Simulation summary

Compound & Symmetry & Method & Calculated widest gap near the Fermi level [eV] & Calculated gap between filled and empty levels [eV] \\
\hline
SrSn2Se3 & C2/m & DFT-r2SCAN & 0.777 & 0.777 \\